Simulation summary

orthorhombic lithium vanadium chloride LiV2Cl5 (space group C2221, No. 20) / r2SCAN+U / maximum local magnetic moment 2.44 μB / saturation magnetisation μ_0M_s 0.00 T / E(lowest non-FM order) − E(FM) -120 meV per magnetic atom